Relaxed structures from a DFT study of these cases:
- C on O's site with added H near the interface of amorphous Al2O3 on amorphous InGa3Zn2O8
- C on O's site near the interface of amorphous Al2O3 on amorphous InGa3Zn2O8

They can include metastable forms and reference structures, such as a clean host or a free molecule. Learned potentials proposed many of the starting structures, and made any amorphous part.

A periodic cell (Al52CGa30In10O157Zn20, charge +3, net moment 1 μB), relaxed in r2SCAN:
270
Lattice="11 0 0 0 11 0 0 0 25.3497" pbc="T T T"
Ga 8.397 3.772 0.136
O 7.81 9.357 0.271
O 0.332 9.862 0.287
In 2.55 3.839 0.362
Zn 7.284 0.275 0.593
Zn 3.651 0.644 0.709
O 5.592 7.132 0.73
Ga 9.586 9.099 0.888
Ga 5.665 5.215 0.954
O 8.945 5.334 1.138
Ga 3.496 7.284 1.055
O 5.841 3.199 1.201
In 10.974 6.155 1.209
O 1.556 7.658 1.241
O 3.735 5.33 1.347
O 9.102 2.685 1.486
Zn 0.039 2.843 1.627
O 0.476 0.964 1.714
O 3.054 2.306 1.721
O 3.365 10.075 1.8
Zn 1.514 9.62 1.882
O 9.028 10.471 2.169
O 6.309 0.438 2.284
O 9.863 7.763 2.276
O 0.757 4.468 2.365
Zn 8.3 6.428 2.619
Ga 6.085 2.196 2.68
O 5.998 5.445 2.868
O 3.974 7.725 2.865
Ga 10.379 0.332 3.04
Zn 8.824 3.703 3.01
O 7.256 7.938 3.138
Zn 4.239 4.637 3.24
In 7.313 9.965 3.418
Ga 2.836 2.015 3.497
Ga 5.653 7.199 3.488
Ga 3.913 9.89 3.525
O 0.434 9.79 3.583
O 4.649 2.717 3.881
Ga 10.641 8.088 3.923
O 7.361 2.664 3.954
O 0.892 6.736 3.96
Ga 1.122 4.859 4.121
O 9.029 5.235 4.069
O 2.927 0.376 4.208
O 10.05 1.725 4.217
Zn 2.7 7.204 4.32
O 5.476 9.753 4.461
O 1.727 2.972 4.607
O 3.099 5.256 4.726
O 8.494 10.651 5.019
Ga 8.322 1.502 5.083
O 3.007 8.919 5.092
Zn 1.618 10.336 5.117
O 5.338 7.238 5.349
Ga 5.506 2.712 5.561
O 9.936 8.007 5.592
Zn 10.864 2.719 5.725
In 8.115 4.747 5.813
O 6.087 4.421 5.882
O 0.437 4.691 5.879
Ga 4.673 8.854 6.049
O 6.629 1.327 6.077
Zn 4.664 5.702 6.139
O 8.911 2.763 6.414
In 2.357 3.906 6.56
Zn 10.664 6.388 6.568
O 0.502 10.367 6.635
In 8.978 9.494 6.712
O 4.075 2.653 6.781
O 4.441 10.518 6.985
Ga 6.206 10.946 7.234
O 8.962 5.789 7.342
O 6.934 9.257 7.309
O 1.302 7.128 7.358
O 0.954 2.487 7.469
O 3.561 5.314 7.707
Ga 0.773 8.818 7.671
Zn 1.452 0.605 7.769
O 4.269 8.123 7.894
O 8.961 0.123 8.153
In 8.228 2.029 8.328
O 6.817 3.7 8.298
O 10.06 8.687 8.378
Ga 4.44 1.989 8.452
O 6.136 1.228 8.664
Zn 2.698 7.045 8.746
Ga 3.795 9.943 8.701
O 1.963 9.605 8.815
O 3.115 0.832 8.894
C 6.78 4.718 8.924
Ga 4.707 5.04 9.13
In 6.061 8.114 9.072
Ga 0.312 2.837 9.219
Zn 8.913 5.291 9.171
O 9.543 3.352 9.399
O 0.205 0.992 9.738
O 4.364 3.337 9.74
O 1.569 4.033 9.838
O 5.328 9.895 9.798
Ga 9.597 0.012 9.918
O 7.734 7.376 9.918
Ga 9.473 7.995 9.948
O 4.617 6.585 10.066
Zn 1.858 0.123 10.374
O 9.994 6.305 10.406
O 8.195 1.141 10.516
Zn 6.262 0.424 10.584
O 1.905 7.066 10.598
Ga 2.934 3.344 10.949
O 9.812 9.524 11.001
In 0.687 5.478 11.246
O 2.924 9.843 11.268
O 2.37 1.732 11.542
In 9.135 2.652 11.732
Zn 7.841 6.363 11.766
Ga 4.394 6.453 11.924
Ga 2.117 8.368 11.923
O 10.938 3.624 12.04
O 3.502 4.734 12.048
O 5.247 1.119 12.067
O 8.107 4.489 12.086
O 6.07 7.005 12.376
Zn 3.678 0.123 12.534
O 10.247 1.043 12.777
Ga 1.032 1.457 12.851
O 8.472 7.916 12.913
Ga 9.845 9.156 12.9
O 3.417 7.563 13.02
O 0.582 8.362 13.022
O 0.67 5.687 13.326
Ga 6.148 1.903 13.435
O 1.961 10.991 13.504
O 8.001 2.135 13.596
Ga 6.733 8.31 13.572
O 5.963 3.722 13.653
Zn 4.086 4.146 13.788
Al 7.792 4.144 13.817
O 6.538 10.108 13.771
Al 0.149 4.095 13.87
O 1.355 2.787 14.001
Al 0.699 7.106 14.322
O 9.707 10.063 14.478
Ga 9.406 0.965 14.599
O 9.502 4.04 14.554
O 7.488 5.668 14.757
Al 3.736 7.559 14.889
O 4.197 5.751 14.984
O 5.497 1.403 15.131
O 5.767 7.659 15.09
O 3.418 9.356 15.119
Al 2.036 10.487 15.174
O 2.089 6.865 15.315
O 10.32 7.317 15.35
Al 6.461 10.886 15.332
O 3.294 3.466 15.505
Al 5.873 5.831 15.618
Al 8.756 6.534 15.747
O 10.547 1.938 15.838
Al 1.492 2.536 15.802
O 0.824 4.324 15.798
Al 2.524 5.171 15.848
O 8.055 0.414 15.914
O 2.322 0.986 16.035
Al 9.969 9.03 16.003
O 0.712 9.668 16.048
O 8.27 8.267 16.074
Al 4.798 2.741 16.185
Al 9.824 3.587 16.365
O 5.84 4.169 16.465
O 5.771 9.837 16.538
Al 6.621 8.252 16.752
Al 4.11 9.399 16.774
O 8.135 2.896 16.943
O 9.029 5.203 16.911
O 4.09 7.671 16.998
O 6.745 6.408 17.163
Al 7.361 4.446 17.36
Al 8.032 1.241 17.489
O 2.643 5.319 17.59
O 4.373 1.986 17.676
O 2.947 10.236 17.663
O 1.613 2.603 17.753
Al 1.202 9.649 17.783
Al 2.751 1.063 17.92
Al 2.931 6.99 18.147
O 10.257 9.146 18.09
O 10.391 3.492 18.177
O 1.478 7.983 18.247
O 6.608 0.644 18.338
Al 1.294 4.356 18.364
O 9.44 0.845 18.487
Al -0.001 1.835 18.549
O 6.938 8.565 18.474
O 0.976 0.245 18.584
O 0.219 5.744 18.598
Al 9.557 5.072 18.947
Al 7.344 6.862 18.935
Al 10.842 7.451 18.964
O 7.597 4.802 19.078
O 9.09 6.882 19.073
Al 5.213 1.583 19.217
Al 9.545 10.274 19.349
Al 6.472 10.093 19.389
O 3.477 0.965 19.681
O 4.822 9.37 19.655
O 3.561 6.813 19.766
O 6.056 2.93 20.128
O 2.018 4.247 20.058
O 6.064 6.465 20.101
O 8.054 10.092 20.238
O 0.57 1.919 20.259
Al 1.086 0.168 20.482
Al 6.248 4.718 20.511
O 5.804 0.478 20.633
Al 5.005 7.849 20.641
O 2.204 9.755 20.598
O 9.887 4.701 20.669
O 0.273 7.509 20.688
Al 3.878 10.494 20.673
Al 3.053 5.51 20.817
O 10.54 10.334 20.775
Al 1.442 3.038 21.234
O 4.48 4.618 21.397
Al 6.668 1.833 21.461
Al 0.149 5.827 21.534
Al 1.831 8.15 21.526
O 6.336 8.591 21.654
O 1.905 6.259 21.919
O 3.688 8.185 21.896
Al 7.72 9.554 21.895
O 8.352 2.315 21.952
O 7.296 4.864 22.017
Al 8.971 4.172 22.111
O 1.112 0.402 22.293
O 2.8 2.442 22.262
O 0.564 4.005 22.373
O 4.027 10.924 22.492
Al 4.241 3.391 22.646
Al 10.74 10.155 22.588
O 9.211 9.037 22.727
O 5.718 2.435 22.845
O 9.901 6.006 22.794
O 7.226 0.061 22.888
Al 2.596 0.813 23.043
O 0.939 8.816 23.053
Al 8.561 1.329 23.444
Al 6.683 5.756 23.422
O 5.106 6.368 23.472
Al 9.347 7.451 23.543
Al 4.29 7.877 23.49
Al 5.488 10.765 23.506
O 10.062 0.452 23.895
O 9.384 3.702 23.89
Al 0.136 3.969 24.034
O 7.678 7.094 24.064
O 5.433 9.122 24.18
O 4.146 3.478 24.424
O 2.237 0.533 24.717
Al 5.798 2.6 24.74
O 2.984 7.931 24.685
O 7.601 1.936 24.832
O 6.733 4.549 24.793
Al 1.164 8.346 24.784
O 5.283 0.814 24.952
O 0.661 2.588 25.038
O 1.014 5.148 25.009
O 10.357 7.683 24.999
Al 6.634 8.159 25.057
Al 0.504 0.719 25.194

A periodic cell (Al52CGa30In10O157Zn20, charge +3, net moment 1 μB), relaxed in r2SCAN:
270
Lattice="11 0 0 0 11 0 0 0 25.3497" pbc="T T T"
Ga 8.374 3.785 0.152
O 7.798 9.339 0.259
O 0.32 9.861 0.302
In 2.527 3.826 0.369
Zn 7.269 0.251 0.57
Zn 3.636 0.626 0.703
O 5.569 7.127 0.722
Ga 5.64 5.207 0.94
Ga 9.57 9.092 0.888
O 8.921 5.385 1.053
Ga 3.462 7.269 1.06
O 5.822 3.178 1.199
In 10.935 6.144 1.161
O 3.719 5.32 1.336
O 1.526 7.643 1.262
O 9.066 2.721 1.517
Zn 0.002 2.858 1.648
O 0.437 0.973 1.735
O 3.046 2.288 1.722
O 3.336 10.068 1.799
Zn 1.488 9.62 1.901
O 9.013 10.47 2.147
O 6.266 0.38 2.241
O 0.765 4.497 2.346
O 9.864 7.748 2.278
Zn 8.284 6.371 2.613
Ga 6.044 2.133 2.651
O 5.992 5.433 2.846
O 3.95 7.724 2.855
Ga 10.334 0.34 3.064
Zn 8.776 3.582 3.138
O 7.259 7.917 3.122
Zn 4.258 4.592 3.231
In 7.307 9.952 3.402
Ga 2.842 1.974 3.498
Ga 5.644 7.191 3.452
Ga 3.9 9.855 3.519
O 0.404 9.797 3.606
O 4.647 2.679 3.883
Ga 10.618 8.099 3.912
O 7.287 2.535 3.978
O 9.021 5.198 4.035
Ga 1.179 4.814 4.094
O 2.912 0.337 4.213
O 10.014 1.777 4.208
O 0.872 6.75 4.193
Zn 2.769 7.165 4.383
O 5.479 9.728 4.434
O 1.713 2.921 4.59
O 3.075 5.204 4.663
O 8.573 10.643 4.946
O 3.02 8.911 5.118
Zn 1.617 10.291 5.141
Ga 8.332 1.489 5.16
O 5.242 7.209 5.289
Ga 5.621 2.661 5.523
O 9.884 7.978 5.603
Zn 10.867 2.704 5.753
O 6.232 4.333 5.944
O 0.476 4.642 5.875
In 8.281 4.939 5.953
Ga 4.721 8.87 6.045
O 6.699 1.274 6.16
Zn 4.85 5.65 6.207
Zn 10.955 6.451 6.233
O 8.94 2.813 6.447
In 2.424 3.852 6.515
O 4.146 2.625 6.74
In 9.012 9.544 6.682
O 0.497 10.308 6.67
O 4.562 10.532 7.007
O 6.996 9.194 7.285
Ga 6.336 10.917 7.393
O 1.002 2.449 7.458
O 1.235 7.122 7.508
O 3.548 5.28 7.651
Zn 1.477 0.563 7.765
O 6.839 6.199 7.781
Ga 0.753 8.818 7.801
O 4.281 8.126 7.867
O 8.799 0.228 8.04
Ga 4.441 1.94 8.41
In 8.143 2.2 8.353
C 6.611 5.117 8.392
O 10.023 8.918 8.532
O 6.175 1.335 8.713
O 7.601 4.347 8.685
Zn 2.801 6.995 8.72
Ga 3.859 9.893 8.674
O 3.137 0.775 8.875
O 2.025 9.536 8.875
Ga 4.763 4.893 9.03
In 6.137 7.995 8.999
Ga 0.392 2.713 9.229
O 0.234 0.83 9.645
O 9.645 3.135 9.566
O 4.371 3.252 9.737
O 5.459 9.872 9.691
Ga 9.584 10.85 9.727
O 1.603 3.937 9.873
O 4.693 6.46 9.983
Ga 9.503 7.916 10.012
O 7.777 7.342 10.077
Zn 8.964 4.901 10.173
O 10.27 6.286 10.247
Zn 1.903 0.05 10.371
O 8.236 0.964 10.535
Zn 6.313 0.377 10.601
O 2.195 7.01 10.736
Ga 2.984 3.255 10.962
O 9.803 9.48 11.04
In 0.867 5.435 11.268
O 3.009 9.809 11.296
O 2.348 1.661 11.545
In 9.228 2.381 11.759
Ga 4.153 6.526 11.778
Zn 7.571 6.478 11.882
O 5.25 1.134 12.035
O 8.128 4.587 11.959
O 3.413 4.709 12.043
Ga 2.096 8.431 12.017
O 10.844 3.649 12.05
O 5.835 7.132 12.366
Zn 3.77 0.052 12.579
O 10.319 0.935 12.877
Ga 1.108 1.355 12.918
Ga 9.771 9.156 12.919
O 8.34 7.968 12.994
O 0.521 8.341 13.026
O 3.326 7.555 13.11
O 0.714 5.656 13.337
Ga 6.145 1.92 13.406
O 8.01 2.147 13.529
O 2.039 10.902 13.541
O 5.993 3.75 13.555
Ga 6.58 8.382 13.572
Al 7.817 4.163 13.724
Al 0.124 4.073 13.845
Zn 4.124 4.213 13.764
O 6.391 10.175 13.777
O 1.319 2.755 14
Al 0.702 7.084 14.324
O 9.479 4.039 14.533
O 9.67 10.029 14.528
Ga 9.426 0.921 14.666
O 7.472 5.674 14.7
Al 3.71 7.547 14.938
O 4.184 5.752 15.013
O 5.474 1.454 15.111
O 5.754 7.667 15.122
O 3.441 9.337 15.183
Al 2.067 10.457 15.237
O 10.306 7.293 15.329
O 2.058 6.857 15.371
Al 6.397 10.923 15.356
O 3.272 3.473 15.481
Al 5.872 5.834 15.607
Al 8.735 6.528 15.717
Al 1.474 2.538 15.805
O 0.792 4.306 15.799
O 8.006 0.442 15.904
O 10.53 1.932 15.868
Al 2.499 5.156 15.856
O 2.308 0.992 16.039
Al 9.972 8.989 16.025
O 8.278 8.249 16.115
O 0.708 9.648 16.064
Al 4.765 2.759 16.184
Al 9.811 3.597 16.361
O 5.837 4.165 16.435
O 5.767 9.839 16.567
Al 6.629 8.25 16.764
Al 4.118 9.371 16.847
O 9.008 5.202 16.889
O 8.125 2.896 16.953
O 4.079 7.645 17.039
O 6.737 6.394 17.155
Al 7.348 4.446 17.352
Al 8.006 1.246 17.498
O 2.621 5.293 17.601
O 4.357 1.99 17.673
O 2.92 10.239 17.66
O 1.593 2.599 17.758
Al 1.184 9.636 17.806
Al 2.731 1.068 17.925
O 10.246 9.133 18.102
O 10.373 3.493 18.182
Al 2.902 6.963 18.162
O 6.586 0.638 18.345
O 1.462 7.973 18.27
Al 1.269 4.345 18.379
O 9.421 0.836 18.477
Al 10.975 1.83 18.543
O 6.916 8.547 18.492
O 0.952 0.24 18.586
O 0.199 5.739 18.604
Al 7.325 6.844 18.941
Al 9.538 5.065 18.958
Al 10.822 7.441 18.981
O 7.578 4.796 19.074
O 9.071 6.871 19.087
Al 5.194 1.577 19.218
Al 9.529 10.271 19.349
Al 6.448 10.077 19.406
O 4.781 9.363 19.626
O 3.456 0.964 19.678
O 3.537 6.796 19.779
O 6.041 2.914 20.133
O 1.993 4.241 20.071
O 6.04 6.451 20.105
O 8.039 10.104 20.235
O 0.543 1.916 20.254
Al 1.062 0.167 20.483
Al 6.224 4.703 20.515
O 5.771 0.461 20.634
Al 4.976 7.842 20.629
O 2.178 9.752 20.596
O 9.867 4.695 20.678
O 0.25 7.497 20.705
Al 3.855 10.489 20.669
Al 3.032 5.498 20.836
O 10.52 10.329 20.777
Al 1.418 3.025 21.24
O 4.46 4.602 21.4
Al 6.651 1.809 21.469
Al 1.809 8.147 21.532
Al 0.131 5.814 21.551
O 6.312 8.619 21.609
O 8.334 2.308 21.945
O 1.886 6.253 21.936
O 3.667 8.188 21.895
Al 7.704 9.562 21.891
O 7.275 4.854 22.017
Al 8.948 4.157 22.114
O 1.087 0.407 22.291
O 2.779 2.432 22.263
O 0.539 3.991 22.378
O 3.998 10.916 22.489
Al 4.221 3.376 22.65
Al 10.719 10.157 22.593
O 9.19 9.033 22.723
O 5.7 2.425 22.845
O 9.881 5.988 22.812
O 7.206 0.071 22.876
Al 2.571 0.807 23.047
O 0.923 8.824 23.057
Al 6.655 5.746 23.417
Al 8.556 1.352 23.454
O 5.08 6.365 23.46
Al 9.321 7.446 23.539
Al 4.26 7.872 23.493
Al 5.465 10.76 23.495
O 10.044 0.449 23.904
O 9.357 3.662 23.891
Al 0.109 3.952 24.037
O 7.648 7.091 24.041
O 5.418 9.114 24.163
O 4.124 3.465 24.425
O 2.208 0.532 24.72
Al 5.778 2.587 24.741
O 2.957 7.929 24.693
O 7.581 1.926 24.842
O 6.704 4.539 24.788
Al 1.144 8.356 24.79
O 5.257 0.804 24.939
O 1.002 5.139 24.989
O 10.338 7.695 24.988
Al 6.613 8.149 25.05
O 0.634 2.587 25.06
Al 0.481 0.719 25.216

A periodic cell (Al52CGa30In10O157Zn20, charge +3, net moment 1 μB), relaxed in r2SCAN:
270
Lattice="11 0 0 0 11 0 0 0 25.3497" pbc="T T T"
Ga 8.403 3.792 0.151
O 7.816 9.367 0.295
O 0.358 9.887 0.305
In 2.552 3.843 0.362
Zn 7.244 0.278 0.56
Zn 3.668 0.645 0.712
O 5.605 7.14 0.746
Ga 9.605 9.115 0.893
Ga 5.672 5.219 0.955
O 8.972 5.372 1.084
Ga 3.507 7.294 1.062
O 5.852 3.199 1.213
In 10.984 6.174 1.168
O 3.743 5.338 1.34
O 1.571 7.674 1.251
O 9.085 2.709 1.515
Zn 0.022 2.879 1.624
O 0.483 1.004 1.738
O 3.088 2.313 1.723
O 3.397 10.086 1.821
Zn 1.546 9.64 1.892
O 9.078 10.468 2.186
O 6.333 0.442 2.28
O 0.781 4.504 2.331
O 9.894 7.767 2.273
Zn 8.335 6.394 2.61
Ga 6.079 2.191 2.692
O 6.006 5.43 2.874
O 3.995 7.73 2.873
Ga 10.397 0.36 3.07
Zn 8.825 3.592 3.117
O 7.297 7.918 3.119
Zn 4.243 4.617 3.215
In 7.358 9.955 3.38
Ga 2.857 1.991 3.493
Ga 5.686 7.194 3.469
Ga 3.964 9.871 3.545
O 0.478 9.823 3.601
O 4.658 2.717 3.909
Ga 10.676 8.126 3.901
O 7.296 2.626 4.046
O 0.921 6.769 4.029
Ga 1.163 4.874 4.079
O 8.993 5.195 4.074
O 2.982 0.364 4.229
O 9.988 1.767 4.223
Zn 2.746 7.224 4.36
O 5.548 9.733 4.44
O 1.72 2.96 4.555
O 3.112 5.251 4.693
O 8.514 10.644 5.01
O 3.124 8.914 5.146
Zn 1.704 10.285 5.141
Ga 8.29 1.477 5.181
O 5.409 7.197 5.336
Ga 5.531 2.656 5.593
O 9.943 8.036 5.562
Zn 10.815 2.765 5.711
O 0.444 4.68 5.816
In 8.085 4.784 5.842
O 6.089 4.356 6.101
Zn 4.662 5.696 6.118
Ga 4.871 8.864 6.079
O 6.655 1.309 6.228
Zn 10.705 6.395 6.417
O 8.886 2.811 6.452
In 2.352 3.862 6.492
O 0.547 10.328 6.632
O 4.035 2.582 6.746
In 8.892 9.431 6.678
O 4.567 10.511 7.047
O 6.86 9.1 7.237
O 9.024 5.864 7.287
O 0.934 2.494 7.419
O 1.209 7.105 7.429
Ga 6.354 10.894 7.467
O 3.496 5.268 7.635
Zn 1.403 0.629 7.688
Ga 0.734 8.813 7.718
O 4.299 8.059 7.897
O 8.532 0.161 8.08
Ga 4.313 1.839 8.392
In 7.994 2.214 8.351
O 10.01 8.951 8.45
Zn 2.709 7.028 8.707
Ga 3.799 9.847 8.671
O 2.993 0.685 8.83
O 6.031 1.273 8.768
C 6.67 4.2 8.816
O 2.005 9.348 8.915
Ga 4.665 4.774 8.969
Zn 9.442 5.246 9.001
In 6.052 7.987 9.129
Ga 0.309 2.743 9.191
O 9.577 3.321 9.368
O 7.356 4.93 9.441
O 0.122 0.865 9.562
O 4.193 3.168 9.695
O 5.38 9.863 9.746
O 1.516 3.979 9.825
Ga 9.45 10.973 9.765
O 4.828 6.296 9.941
O 7.781 7.436 9.999
Ga 9.49 8.032 9.97
O 10.306 6.422 10.217
Zn 1.752 10.978 10.318
O 8.159 1.175 10.497
Zn 6.213 0.422 10.638
O 2.288 6.934 10.731
Ga 2.849 3.254 10.958
O 9.749 9.58 11.01
In 0.797 5.46 11.276
O 2.921 9.837 11.292
O 2.229 1.634 11.476
In 9.107 2.667 11.73
Ga 4.195 6.449 11.744
Zn 7.673 6.358 11.746
O 10.912 3.644 12.037
O 3.409 4.662 12.03
Ga 2.133 8.384 11.996
O 5.176 1.156 12.082
O 8.12 4.533 12.113
O 5.901 7.079 12.255
Zn 3.619 0.146 12.542
O 10.193 1.067 12.797
Ga 0.981 1.413 12.869
O 8.378 7.907 12.909
Ga 9.759 9.143 12.887
O 0.523 8.32 12.969
O 3.389 7.53 13.069
O 0.697 5.667 13.34
Ga 6.106 1.935 13.44
Ga 6.614 8.316 13.502
O 1.915 10.955 13.521
O 7.959 2.156 13.591
O 5.937 3.753 13.648
O 6.477 10.118 13.745
Zn 4.064 4.189 13.775
Al 7.781 4.153 13.822
Al 0.131 4.08 13.863
O 1.337 2.765 13.988
Al 0.686 7.099 14.315
O 9.689 10.057 14.466
Ga 9.379 0.97 14.6
O 9.489 4.037 14.56
O 7.464 5.669 14.762
Al 3.716 7.549 14.903
O 4.167 5.745 15.019
O 5.47 1.414 15.132
O 5.746 7.654 15.074
O 3.397 9.351 15.131
Al 2.019 10.479 15.197
O 2.057 6.872 15.34
O 10.295 7.316 15.322
Al 6.429 10.89 15.311
O 3.268 3.465 15.502
Al 5.852 5.828 15.623
Al 8.735 6.538 15.741
O 10.53 1.932 15.843
Al 1.483 2.535 15.796
O 0.804 4.313 15.796
O 8.025 0.417 15.899
Al 2.5 5.17 15.854
O 2.31 0.986 16.039
Al 9.952 9.025 15.984
O 8.266 8.269 16.095
O 0.687 9.664 16.059
Al 4.771 2.748 16.188
Al 9.818 3.591 16.366
O 5.825 4.167 16.471
O 5.755 9.839 16.527
Al 6.61 8.257 16.743
Al 4.097 9.398 16.78
O 8.126 2.896 16.944
O 9.016 5.209 16.911
O 4.082 7.671 17.006
O 6.727 6.413 17.162
Al 7.351 4.445 17.359
Al 8.018 1.239 17.481
O 2.625 5.317 17.597
O 4.357 1.989 17.681
O 2.929 10.235 17.666
O 1.598 2.603 17.755
Al 1.181 9.644 17.797
Al 2.737 1.065 17.924
O 10.256 9.144 18.117
O 10.379 3.497 18.183
Al 2.921 6.988 18.151
O 6.595 0.646 18.338
O 1.471 7.981 18.26
Al 1.281 4.355 18.374
O 9.426 0.844 18.482
Al 10.986 1.837 18.547
O 6.92 8.572 18.469
O 0.964 0.247 18.59
O 0.209 5.746 18.615
Al 7.332 6.871 18.929
Al 9.543 5.077 18.952
Al 10.83 7.456 18.976
O 7.585 4.805 19.078
O 9.077 6.886 19.079
Al 5.203 1.588 19.22
Al 6.464 10.098 19.388
Al 9.539 10.28 19.357
O 3.466 0.968 19.688
O 4.814 9.376 19.66
O 3.561 6.814 19.767
O 6.046 2.936 20.133
O 2.02 4.247 20.061
O 6.066 6.475 20.111
O 8.046 10.09 20.239
O 0.562 1.927 20.258
Al 1.08 0.177 20.485
Al 6.246 4.726 20.513
O 5.799 0.484 20.638
Al 4.999 7.855 20.644
O 2.194 9.759 20.605
O 9.872 4.713 20.678
O 0.258 7.518 20.702
Al 3.868 10.496 20.677
Al 3.05 5.514 20.82
O 10.53 10.354 20.788
Al 1.443 3.038 21.235
O 4.48 4.63 21.406
Al 6.666 1.839 21.462
Al 0.142 5.831 21.538
Al 1.824 8.155 21.531
O 6.324 8.608 21.668
O 8.351 2.32 21.949
O 1.899 6.264 21.918
O 3.684 8.189 21.901
Al 7.719 9.561 21.899
O 7.294 4.869 22.025
Al 8.964 4.165 22.114
O 1.113 0.418 22.297
O 2.804 2.451 22.268
O 0.558 4.005 22.368
O 4.023 10.927 22.498
Al 10.74 10.171 22.596
Al 4.245 3.399 22.651
O 9.211 9.047 22.732
O 5.721 2.441 22.849
O 9.914 6.006 22.82
O 7.232 0.072 22.892
Al 2.598 0.825 23.048
O 0.945 8.836 23.059
Al 6.688 5.767 23.428
Al 8.571 1.35 23.451
O 5.111 6.381 23.491
Al 9.354 7.462 23.546
Al 4.299 7.891 23.493
Al 5.493 10.769 23.497
O 10.067 0.463 23.909
O 9.382 3.689 23.892
Al 0.134 3.985 24.027
O 7.684 7.106 24.068
O 5.443 9.133 24.192
O 4.154 3.482 24.43
O 2.244 0.558 24.726
Al 5.807 2.611 24.743
O 2.997 7.954 24.693
O 7.605 1.949 24.837
O 6.736 4.556 24.8
Al 1.182 8.377 24.789
O 5.295 0.817 24.951
O 0.658 2.609 25.048
O 1.034 5.162 24.985
O 10.37 7.718 24.995
Al 6.644 8.167 25.068
Al 0.511 0.74 25.21
